crystal & space group & method & result \\
\hline
YScHf & Cmcm, No. 63 & r2SCAN & unscreened plasma energy of free electrons 2.77 eV; least unscreened plasma energy over polarisations 1.91 eV; lowest plasmon 14.36 eV; sunlight absorbed by an opaque piece 43 %; daylight through a 10 nm film 23 %; width of hyperbolic range 0.00 eV \\
Tm5NiPb3 & P63/mcm, No. 193 & r2SCAN & unscreened plasma energy of free electrons 2.45 eV; least unscreened plasma energy over polarisations 1.92 eV; lowest plasmon 13.19 eV; sunlight absorbed by an opaque piece 47 %; daylight through a 10 nm film 28 %; width of hyperbolic range 0.00 eV \\
Ca2RhGa3 & P63/mmc & r2SCAN & unscreened plasma energy of free electrons 4.01 eV; least unscreened plasma energy over polarisations 3.41 eV; lowest plasmon 13.54 eV; sunlight absorbed by an opaque piece 43 %; daylight through a 10 nm film 22 %; width of hyperbolic range 0.00 eV \\
Y2Nb2GeSi & P4mm & r2SCAN & unscreened plasma energy of free electrons 3.44 eV; least unscreened plasma energy over polarisations 2.28 eV; lowest plasmon 16.31 eV; sunlight absorbed by an opaque piece 49 %; daylight through a 10 nm film 22 %; width of hyperbolic range 0.00 eV \\
ScZrFeCo & P4mm, No. 99 & r2SCAN & unscreened plasma energy of free electrons 3.67 eV; least unscreened plasma energy over polarisations 3.04 eV; lowest plasmon 13.79 eV; sunlight absorbed by an opaque piece 45 %; daylight through a 10 nm film 25 %; width of hyperbolic range 0.00 eV \\
BaCu2In & R-3m, No. 166 & r2SCAN & unscreened plasma energy of free electrons 4.97 eV; least unscreened plasma energy over polarisations 2.10 eV; lowest plasmon 9.78 eV; plasmonic quality −ε1/ε2 at 633 nm 0.86; sunlight absorbed by an opaque piece 40 %; daylight through a 10 nm film 49 % \\
HfZr2Au & P4mm, No. 99 & r2SCAN & unscreened plasma energy of free electrons 2.99 eV; least unscreened plasma energy over polarisations 2.40 eV; lowest plasmon 15.35 eV; plasmonic quality −ε1/ε2 at 633 nm 0.32; sunlight absorbed by an opaque piece 38 %; daylight through a 10 nm film 20 % \\
MgMnCu4 & F-43m, No. 216 & r2SCAN & unscreened plasma energy of free electrons 5.82 eV; lowest plasmon 11.27 eV; plasmonic quality −ε1/ε2 at 633 nm 1.1; sunlight absorbed by an opaque piece 24 %; daylight through a 10 nm film 31 %; mean interband ε2 from 800 to 2500 nm 46 \\
CuAgZnGa & F-43m, No. 216 & r2SCAN & unscreened plasma energy of free electrons 8.29 eV; lowest plasmon 13.02 eV; plasmonic quality −ε1/ε2 at 633 nm 0.52; sunlight absorbed by an opaque piece 26 %; daylight through a 10 nm film 16 %; mean interband ε2 from 800 to 2500 nm 15 \\
V5GaSi2 & I4/mcm, No. 140 & r2SCAN & unscreened plasma energy of free electrons 2.41 eV; least unscreened plasma energy over polarisations 2.31 eV; lowest plasmon 19.94 eV; sunlight absorbed by an opaque piece 42 %; daylight through a 10 nm film 22 %; width of hyperbolic range 0.00 eV \\
Mg2WPt9 & P4/mmm, No. 123 & r2SCAN & unscreened plasma energy of free electrons 3.40 eV; least unscreened plasma energy over polarisations 2.42 eV; plasmonic quality −ε1/ε2 at 633 nm 0.16; sunlight absorbed by an opaque piece 36 %; daylight through a 10 nm film 13 %; width of hyperbolic range 0.00 eV \\
ScGaAl & Pnma, No. 62 & r2SCAN & unscreened plasma energy of free electrons 3.48 eV; least unscreened plasma energy over polarisations 3.18 eV; lowest plasmon 14.75 eV; sunlight absorbed by an opaque piece 44 %; daylight through a 10 nm film 23 %; width of hyperbolic range 0.00 eV \\
Zr5CdPb3 & P63/mcm & r2SCAN & unscreened plasma energy of free electrons 2.66 eV; least unscreened plasma energy over polarisations 1.74 eV; lowest plasmon 15.35 eV; sunlight absorbed by an opaque piece 48 %; daylight through a 10 nm film 26 %; width of hyperbolic range 0.00 eV \\
Mg4Zn3 & I4/mmm, No. 139 & r2SCAN & unscreened plasma energy of free electrons 8.06 eV; least unscreened plasma energy over polarisations 7.73 eV; lowest plasmon 11.48 eV; plasmonic quality −ε1/ε2 at 633 nm 2.0; sunlight absorbed by an opaque piece 13 %; daylight through a 10 nm film 16 % \\
Y5TeSe5 & C2/m, No. 12 & r2SCAN+rVV10 & unscreened plasma energy of free electrons 4.03 eV; least unscreened plasma energy over polarisations 3.20 eV; lowest plasmon 1.83 eV; width of clear window above plasmon 0.05 eV; sunlight absorbed by an opaque piece 56 %; daylight through a 10 nm film 86 % \\
Mg4Ni2GaAl & P-6m2, No. 187 & r2SCAN & unscreened plasma energy of free electrons 5.35 eV; least unscreened plasma energy over polarisations 2.81 eV; lowest plasmon 13.89 eV; plasmonic quality −ε1/ε2 at 633 nm 0.18; sunlight absorbed by an opaque piece 38 %; daylight through a 10 nm film 24 % \\
Ca5Pt3 & I4/mcm & r2SCAN & unscreened plasma energy of free electrons 2.48 eV; least unscreened plasma energy over polarisations 2.39 eV; lowest plasmon 9.97 eV; plasmonic quality −ε1/ε2 at 633 nm 0.31; sunlight absorbed by an opaque piece 46 %; daylight through a 10 nm film 39 % \\
YAlGe & Cmcm, No. 63 & r2SCAN & unscreened plasma energy of free electrons 4.20 eV; least unscreened plasma energy over polarisations 3.35 eV; lowest plasmon 15.40 eV; sunlight absorbed by an opaque piece 46 %; daylight through a 10 nm film 22 %; width of hyperbolic range 0.00 eV \\
IrPd2Zn3Ga3 & P-62m, No. 189 & r2SCAN & unscreened plasma energy of free electrons 4.80 eV; least unscreened plasma energy over polarisations 4.14 eV; lowest plasmon 17.02 eV; plasmonic quality −ε1/ε2 at 633 nm 0.28; sunlight absorbed by an opaque piece 35 %; daylight through a 10 nm film 24 % \\
BaLaAl2Ge & Cmcm, No. 63 & r2SCAN & unscreened plasma energy of free electrons 2.47 eV; least unscreened plasma energy over polarisations 0.46 eV; lowest plasmon 11.81 eV; sunlight absorbed by an opaque piece 53 %; daylight through a 10 nm film 27 %; width of hyperbolic range 0.01 eV \\
Ba2Mg3In & R-3m & r2SCAN & unscreened plasma energy of free electrons 3.42 eV; least unscreened plasma energy over polarisations 3.25 eV; lowest plasmon 9.23 eV; plasmonic quality −ε1/ε2 at 633 nm 0.49; sunlight absorbed by an opaque piece 36 %; daylight through a 10 nm film 37 % \\
YbNiGe2 & Immm, No. 71 & r2SCAN & unscreened plasma energy of free electrons 2.79 eV; least unscreened plasma energy over polarisations 1.87 eV; lowest plasmon 16.17 eV; plasmonic quality −ε1/ε2 at 633 nm 0.00; sunlight absorbed by an opaque piece 45 %; daylight through a 10 nm film 30 % \\
Y5ScAl6 & Immm, No. 71 & r2SCAN & unscreened plasma energy of free electrons 3.38 eV; least unscreened plasma energy over polarisations 3.29 eV; lowest plasmon 13.76 eV; plasmonic quality −ε1/ε2 at 633 nm 0.02; sunlight absorbed by an opaque piece 42 %; daylight through a 10 nm film 16 % \\
Hf3Ru3Ge2Si & P-62m & r2SCAN & unscreened plasma energy of free electrons 4.01 eV; least unscreened plasma energy over polarisations 1.84 eV; lowest plasmon 19.99 eV; sunlight absorbed by an opaque piece 46 %; daylight through a 10 nm film 20 %; width of hyperbolic range 0.96 eV \\
YRu2B2 & I4/mmm, No. 139 & r2SCAN & unscreened plasma energy of free electrons 4.13 eV; least unscreened plasma energy over polarisations 2.95 eV; lowest plasmon 14.56 eV; sunlight absorbed by an opaque piece 56 %; daylight through a 10 nm film 36 %; width of hyperbolic range 0.26 eV \\
Cr2CoB2 & Immm, No. 71 & r2SCAN & unscreened plasma energy of free electrons 2.47 eV; least unscreened plasma energy over polarisations 1.98 eV; lowest plasmon 10.79 eV; sunlight absorbed by an opaque piece 39 %; daylight through a 10 nm film 16 %; width of hyperbolic range 0.00 eV \\
CaAg10Zn2 & Fmmm, No. 69 & r2SCAN & unscreened plasma energy of free electrons 6.12 eV; least unscreened plasma energy over polarisations 5.88 eV; lowest plasmon 7.67 eV; plasmonic quality −ε1/ε2 at 633 nm 2.7; sunlight absorbed by an opaque piece 16 %; daylight through a 10 nm film 40 % \\
Mg2NiRhGe2 & Ibam & r2SCAN & unscreened plasma energy of free electrons 4.14 eV; least unscreened plasma energy over polarisations 3.79 eV; lowest plasmon 16.73 eV; plasmonic quality −ε1/ε2 at 633 nm 0.08; sunlight absorbed by an opaque piece 42 %; daylight through a 10 nm film 34 % \\
ordered Hf0.75Zr0.25Al2 & P3m1, No. 156 & r2SCAN & unscreened plasma energy of free electrons 2.23 eV; least unscreened plasma energy over polarisations 2.13 eV; lowest plasmon 17.04 eV; sunlight absorbed by an opaque piece 42 %; daylight through a 10 nm film 17 %; width of hyperbolic range 0.00 eV \\
YMg14Al & Amm2 & r2SCAN & unscreened plasma energy of free electrons 4.25 eV; least unscreened plasma energy over polarisations 3.29 eV; lowest plasmon 11.31 eV; plasmonic quality −ε1/ε2 at 633 nm 1.7; sunlight absorbed by an opaque piece 17 %; daylight through a 10 nm film 23 % \\
Au5Zn4Bi & P4/mmm, No. 123 & r2SCAN & unscreened plasma energy of free electrons 6.76 eV; least unscreened plasma energy over polarisations 5.71 eV; lowest plasmon 11.41 eV; plasmonic quality −ε1/ε2 at 633 nm 0.89; sunlight absorbed by an opaque piece 21 %; daylight through a 10 nm film 17 % \\
CuAu3 & I4/mmm, No. 139 & r2SCAN & unscreened plasma energy of free electrons 7.82 eV; least unscreened plasma energy over polarisations 7.50 eV; plasmonic quality −ε1/ε2 at 633 nm 1.4; sunlight absorbed by an opaque piece 22 %; daylight through a 10 nm film 46 %; width of hyperbolic range 0.00 eV \\